DFT results

Within transition-state theory on optB88-vdW//r2SCAN+rVV10, the reaction O-[C5H13O2Si]* + MoCl5 → O-MoCl4* + [C5H13O2Si]Cl at a full inhibitor layer of trimethoxy(propyl)silane (bound by Si(nPr)(OMe)3 + H* → SiC5H13O2* + CH4O; 2.0 per nm²), less one molecule per cell, on a-WO3 surface (4.1 OH nm⁻²) representing the native oxide of tungsten (1.46 nm² supercell, gas pressure 10 Pa) (remark: not checked against measurements; an unconfirmed saddle; one patch of a glass that a learned potential made; with estimated vibrations) is found to have a log10[k(400 °C)/s⁻¹] for the adsorbed precursor state reacting of 1.8. The reaction O-H* + MoO2Cl2 → O-MoO2Cl* + HCl at a full inhibitor layer of ethanol (bound by EtOH + OH* → C2H5O* + H2O; 3.4 per nm²), less one molecule per cell, on amorphous MoO3 slab with a surface OH density of 4.1 per nm², modeling the native oxide on molybdenum (1.46 nm² supercell, gas pressure 10 Pa) was studied in transition-state theory on r2SCAN+rVV10 (remark: not checked against measurements; a structure isn't fully relaxed; from a constrained structure, not a true saddle; one patch of a glass that a learned potential made; with estimated vibrations), where its log10 of the net turnover frequency in s⁻¹ at 250 °C, neglecting competing reactions equals -0.1, its log10 of the net turnover frequency in s⁻¹ at 400 °C, neglecting competing reactions equals -0.3 and its log10 of the net turnover frequency in s⁻¹ at 550 °C, neglecting competing reactions equals -0.4. The reaction [C4H9S]* + Ta(NtBu)(NMe2)3 → NMe2* + [C4H9S]Ta(NtBu)(NMe2)2* (Ta(NtBu)(NMe2)3 = (tert-butylimido)tris(dimethylamido)tantalum) at a full inhibitor layer of butanethiol (bound by BuSH → C4H9S* + ½ H2; 6.1 per nm²), less one molecule per cell, on bare Cu(111) surface (1.48 nm² supercell, gas pressure 10 Pa) was studied in transition-state theory on rev-vdW-DF2//r2SCAN+rVV10 (remark: not checked against measurements; a higher saddle may lie on the way; a surface atom is drawn up, over an unknown barrier; an inhibitor lifts off the surface, over an unknown barrier; an unconfirmed saddle; includes a rearrangement of the surface; the top may be a constrained point on the way into the layer; with estimated vibrations), where its log10[k(250 °C)/s⁻¹] for the adsorbed precursor state reacting equals -11.7. The reaction O-H* + Ru(tmm)(CO)3 → O-Ru(CO)3(tmm·H)* (Ru(tmm)(CO)3 = tricarbonyl(trimethylenemethane)ruthenium) at a full inhibitor layer of phenylphosphonic acid (bound by PhPO3H2 + OH* → PC6H6O3* + H2O; 3.4 per nm²) on a-SiO2 with an OH site density of 4.1 sites/nm² (1.45 nm² supercell, gas pressure 10 Pa) was studied in transition-state theory on ωB97M-V//r2SCAN+rVV10 (remark: not checked against measurements; a surface atom is drawn up, over an unknown barrier; from a constrained structure, not a true saddle; one patch of a glass that a learned potential made; the slab has a lower form; with estimated vibrations), where its log10[k(250 °C)/s⁻¹] for the adsorbed precursor state reacting equals -32.2. Within transition-state theory on optB88-vdW//r2SCAN+rVV10, the reaction Hf(NMe2)4 → Hf(NMe2)3* + NMe2* (Hf(NMe2)4 = tetrakis(dimethylamido)hafnium) at a full inhibitor layer of 1-hexene (bound by BuCHCH2 → C6H11* + ½ H2; 4.4 per nm²), less one molecule per cell, on bare Ru(0001) surface (1.57 nm² supercell, gas pressure 10 Pa) (remark: not checked against measurements; a structure isn't fully relaxed; from a constrained structure, not a true saddle; the inhibitors move aside, over an unknown barrier; with estimated vibrations) is found to have a log10[k(250 °C)/s⁻¹] for the adsorbed precursor state reacting of -18.4. Dicarbonyl(cyclopentadienyl)cobalt adsorbed on a full inhibitor layer of (dimethylamino)trimethylsilane (bound by SiMe3(NMe2) → SiC5H14N* + ½ H2; 2.0 per nm²), less one molecule per cell, on bare Co(0001) surface (1.47 nm² surface unit cell) was studied in transition-state theory on r2SCAN+rVV10 (remark: not checked against measurements; with estimated vibrations), where its E_a(molecular desorption, 250 °C) in the Arrhenius rate law equals 2.82 eV, its log10 of the pre-exponential factor for molecular desorption in s⁻¹ at 250 °C equals 18.7, its log10 of the rate constant for non-dissociative desorption in s⁻¹ at 150 °C equals -15.0, its log10 of the rate constant for non-dissociative desorption in s⁻¹ at 250 °C equals -8.5 and its log10 of the rate constant for non-dissociative desorption in s⁻¹ at 350 °C equals -4.2. The reaction Co(CO)2(C5H4)* + H2 → Co(CO)(C5H4)(H2)* + CO (with the co-reactant's H-H bond parted) on Cu2O(100) with 5.6 bridging OH per nm² (a model of copper's native oxide), carrying the product of CoCp(CO)2 → C7H4CoO2* + H* (by C-H scission) (1.43 nm² surface unit cell) was studied in HSE06-D3(BJ)//r2SCAN+rVV10 (remark: not checked against measurements; the precursor's own reaction is doubtful), where its reaction energy from the separated reactants to the adsorbed products equals 0.73 eV, its energy of the separated products relative to the separated reactants equals 1.00 eV, its ΔE_r for non-interacting reactants going to non-interacting products, with the surface annealed equals 0.87 eV and its gaseous product desorption energy equals 0.27 eV. The reaction [C4H9S]* + HfI4 → I* + [C4H9S]HfI3 at a full inhibitor layer of butanethiol (bound by BuSH → C4H9S* + ½ H2; 6.1 per nm²) on bare W(110) surface (1.48 nm² supercell, gas pressure 10 Pa) was studied in transition-state theory on r2SCAN+rVV10 (remark: not checked against measurements; an inhibitor lifts off the surface, over an unknown barrier; from a constrained structure, not a true saddle; the final products' energy is unknown; with estimated vibrations), where its log10 of the net turnover frequency in s⁻¹ at 150 °C, neglecting competing reactions equals -43.7, its log10 of the net turnover frequency in s⁻¹ at 250 °C, neglecting competing reactions equals -35.7 and its log10 of the net turnover frequency in s⁻¹ at 350 °C, neglecting competing reactions equals -30.3. The reaction [C4H9S]* + InMe3 → Me* + [C4H9S]InMe2 (InMe3 = trimethylindium) at a full inhibitor layer of butanethiol (bound by BuSH → C4H9S* + ½ H2; 5.6 per nm²), less one molecule per cell, on bare (100) face of TiN (1.78 nm² supercell, gas pressure 10 Pa) was studied in transition-state theory on optB88-vdW//r2SCAN+rVV10 (remark: not checked against measurements; from a constrained structure, not a true saddle; the products lie above the transition state; the reference layer relaxed to a lower form; the top may be a constrained point on the way into the layer; with estimated vibrations), where its decadic logarithm of the reaction probability per incident molecule at 250 °C equals -11.6. The reaction O-H* + RuO4 → O-RuO3(OH)* on hydroxylated m-HfO2(-111) (2.3 terminal OH/nm², 2.3 bridging OH/nm²) (1.31 nm² supercell, gas pressure 10 Pa) was studied in transition-state theory on HSE06-D3(BJ)//r2SCAN+rVV10 (remark: r2SCAN+rVV10 missed its lab check on sticking probabilities; a lower path may exist; other bonds change too; the adsorbed and transition states count from slightly different forms of the surface; the product can fall back, so it assumes a further step that takes 1 s; the reference surface relaxed to a lower form; the surface rearranged as it relaxed), where its log10 of the net turnover frequency in s⁻¹ at 150 °C, neglecting competing reactions equals -5.7, its log10 of the net turnover frequency in s⁻¹ at 250 °C, neglecting competing reactions equals -7.2, its log10 of the net turnover frequency in s⁻¹ at 350 °C, neglecting competing reactions equals -8.2 and its log10 of the net turnover frequency in s⁻¹ at 450 °C, neglecting competing reactions equals -8.9. Within HSE06-D3(BJ)//r2SCAN+rVV10, the reaction N-H* + Ru(dmbd)(CO)3 → N-Ru(CO)3(dmbd·H)* (Ru(dmbd)(CO)3 = tricarbonyl(2,3-dimethylbutadiene)ruthenium) on amorphous Si2N2O with 1.7 NH2, 3.4 OH and 3.4 NH per nm² (1.18 nm² cell) (remark: r2SCAN+rVV10 missed its lab check on barriers; a lower path may exist; its edge-sharing tetrahedra may be unusually reactive; one patch of a glass that a learned potential made; the slab has a lower form) is found to have a barrier height measured from the adsorbed state of 1.99 eV and an E_TS relative to the separated reactants of 1.11 eV. The reaction C4H9S* → C4H8 + SH* at a full inhibitor layer of butanethiol (bound by BuSH + OH* → C4H9S* + H2O; 5.7 per nm²) on wurtzite CoO(0001) with 5.7 bridging OH per nm² (a model of cobalt's native oxide) (1.40 nm² cell) was studied in HSE06-D3(BJ)//r2SCAN+rVV10 (remark: r2SCAN+rVV10 missed its lab check on layers' densities and losses; a structure isn't fully relaxed), where its reaction energy with products adsorbed equals 1.00 eV, its reaction energy to the separated products equals 1.21 eV and its gaseous product desorption energy equals 0.21 eV. Within optB88-vdW//r2SCAN+rVV10, the reaction MoF6 → MoF4* + F* + F* at a full inhibitor layer of butylphosphonic acid (bound by BuPO3H2 → PC4H10O3* + ½ H2; 5.9 per nm²) on bare Mo(110) surface (1.54 nm² surface unit cell) (remark: not checked against measurements; a higher saddle may lie on the way; an inhibitor lifts off the surface, over an unknown barrier; from a constrained structure, not a true saddle; includes a rearrangement of the surface; the inhibitors move aside, over an unknown barrier; the top may be a constrained point on the way into the layer) is found to have an E_TS relative to the separated reactants of 1.79 eV. The reaction Si3H8 → Si2H5* + SiH3* on Ge(100)-p(2×2) (bare surface, buckled dimers) (1.28 nm² surface unit cell) was studied in r2SCAN+rVV10 (remark: this method missed its lab check on barriers; a lower path may exist), where its barrier height measured from the adsorbed state equals 0.88 eV and its E_TS relative to the separated reactants equals 0.09 eV. Within RPBE//r2SCAN+rVV10, bis(tert-butylimido)bis(dimethylamido)molybdenum adsorbed on clean distorted cubic-phase TaN(100) (1.54 nm² surface unit cell) (remark: not checked against measurements; a structure isn't fully relaxed; its electronic state is in doubt; the adsorbed molecule has a nearly broken bond; the ideal slab's distortion is peculiar to this cell) is found to have a molecular adsorption energy, E(surface + molecule) − E(surface) − E(molecule) of -1.52 eV. Within transition-state theory on HSE06-D3(BJ)//r2SCAN+rVV10, the reaction O-H* + Hf(MeCp)2Me(OMe) → O-Hf(MeCp)2(OMe)* + CH4 (Hf(MeCp)2Me(OMe) = methoxo(methyl)bis(methylcyclopentadienyl)hafnium) on 2×1 reconstruction of Si(100) with one OH and one H coadsorbed on each dimer and OH at the same end of every dimer in a row (1.18 nm² supercell, gas pressure 10 Pa) (remark: r2SCAN+rVV10 missed its lab check on sticking probabilities; with estimated vibrations) is found to have a log10[k(250 °C)/s⁻¹] for the adsorbed precursor state reacting of 5.2. Within transition-state theory on optB88-vdW//r2SCAN+rVV10, the reaction O-[C4H12NSi]* + WF6 → O-WF5* + [C4H12NSi]F at a full inhibitor layer of bis(dimethylamino)dimethylsilane (bound by SiMe2(NMe2)2 + H* → SiC4H12N* + C2H7N; 1.8 per nm²) on amorphous Al2O3 with 7.2 OH per nm² (1.11 nm² cell, gas at 10 Pa) (remark: not checked against measurements; an unconfirmed saddle; one patch of a glass that a learned potential made; the slab has a lower form; with estimated vibrations) is found to have a log10[k(400 °C)/s⁻¹] for the adsorbed precursor state reacting of 1.1. Within rev-vdW-DF2//r2SCAN+rVV10, the reaction C4H7O2* + H2O → nPrCOOH + OH* at a full inhibitor layer of butanoic acid (bound by nPrCOOH + NH2* → C4H7O2* + NH3; 4.3 per nm²) on a-Si3N4 with 4.3 NH2/nm² and 4.3 NH/nm² (1.16 nm² surface unit cell) (remark: r2SCAN+rVV10 missed its lab check on layers' densities and losses; its edge-sharing tetrahedra may be unusually reactive; one patch of a glass that a learned potential made; the slab has a lower form) is found to have a reaction energy from the separated reactants to the adsorbed products of -0.44 eV, an energy of the separated products relative to the separated reactants of 0.09 eV and a gaseous product desorption energy of 0.53 eV. Within r2SCAN+rVV10, the reaction Mo(CO)2(NO)* + H2 → Mo(CO)(NO)(H2)* + CO (with further changes of bonds, with the co-reactant's H-H bond parted) on hydroxylated monoclinic ZrO2(-111), with 4.5 bridging OH per nm², carrying the product of O-H* + Mo(MeCp)(CO)2(NO) → O-Mo(CO)2(NO)* + MeCpH (1.33 nm² surface unit cell) (remark: not checked against measurements; the reference surface relaxed to a lower form) is found to have a barrier height measured from the adsorbed state of 0.97 eV, an E_TS relative to the separated reactants of 0.90 eV and a reaction energy from the separated reactants to the adsorbed products of 0.84 eV. Within rev-vdW-DF2//r2SCAN+rVV10, tetrakis(dimethylamido)hafnium adsorbed on a full inhibitor layer of aniline (bound by aniline → C6H6N* + H*; 3.6 per nm²) on bare CoSi2(111) slab with a Si-Co-Si top trilayer (1.10 nm² surface unit cell) (remark: not checked against measurements) is found to have a molecular adsorption energy, E(surface + molecule) − E(surface) − E(molecule) of -0.65 eV. Within r2SCAN+rVV10, the reaction Ge-H* + Ru(EtCp)2 → Ge-Ru(EtCp)* + EtCpH (Ru(EtCp)2 = bis(ethylcyclopentadienyl)ruthenium) on Si0.5Ge0.5(100)-(2×1) with the dangling bond of each dimer atom saturated by one H (1.22 nm² surface unit cell) (remark: not checked against measurements; one random arrangement of the alloy) is found to have a reaction energy from the separated reactants to the adsorbed products of 0.37 eV, an energy of the separated products relative to the separated reactants of 1.80 eV, a ΔE_r for non-interacting reactants going to non-interacting products, with the surface annealed of 1.69 eV and a gaseous product desorption energy of 1.43 eV. The reaction Ru(EtCp)* + H2 → RuH* + EtCpH on amorphous Ta2O5 carrying chemisorbed O-Ru(EtCp)* (from Ru(EtCp)(dmpd) + O-H*, Hdmpd eliminated), 4.7 OH per nm² (1.27 nm² supercell, gas pressure 10 Pa) was studied in transition-state theory on HSE06-D3(BJ)//r2SCAN+rVV10 (remark: not checked against measurements; a bond of the adsorbed molecule is much longer than in the gas; a structure isn't fully relaxed; from a constrained structure, not a true saddle; one patch of a glass that a learned potential made; the precursor's own reaction is doubtful; the slab has a lower form; with estimated vibrations), where its log10 of the net turnover frequency in s⁻¹ at 150 °C, neglecting competing reactions equals -39.0, its log10 of the net turnover frequency in s⁻¹ at 250 °C, neglecting competing reactions equals -30.1, its log10 of the net turnover frequency in s⁻¹ at 350 °C, neglecting competing reactions equals -24.1 and its log10 of the net turnover frequency in s⁻¹ at 450 °C, neglecting competing reactions equals -19.7. Within r2SCAN+rVV10, the reaction Mo(MeCp)(CO)(NO)* + H2 → MoH(CO)(NO)* + MeCpH on AlN(0001), with NH2 on three in four of the top Al atoms and NH3 on the rest, carrying the product of Mo(MeCp)(CO)2(NO) → Mo(MeCp)(CO)(NO)* + CO (1.00 nm² surface unit cell) (remark: not checked against measurements; the adsorbed and transition states count from slightly different forms of the surface; the polar slab has an unscreened field; the reference surface relaxed to a lower form) is found to have a barrier height measured from the adsorbed state of 1.37 eV. The reaction HfCl4 → HfCl3* + Cl* at a full inhibitor layer of butylphosphonic acid (bound by BuPO3H2 → PC4H10O3* + ½ H2; 4.8 per nm²), less one molecule per cell, on bare Pt(111) surface (1.67 nm² surface unit cell) was studied in r2SCAN+rVV10 (remark: not checked against measurements; the reference layer relaxed to a lower form), where its reaction energy from the separated reactants to the adsorbed products equals -2.38 eV.